Simulation summary

MACE-MPA-0 (machine-learned potential) predicts that Sc$_{6}$InN$_{7}$ (#71) has a bulk modulus of 185 GPa.
PET-OMAD-S (machine-learned potential) gives LuTi$_{2}$Ga$_{4}$ (#139) (+2.4% [001] uniaxial strain) an average volume per atom of 17.0 Å³/atom.
rVV10 gives AlBN$_{2}$ (#115) (-4.5% [100] uniaxial strain) an average volume per atom of 8.0 Å³/atom.
HSE06 hybrid DFT gives Sc$_{2}$ZrN$_{3}$ (#71) a density of electronic states g(E) within roughly 0.2 eV on either side of the Fermi level of 0.157 states/eV per atom.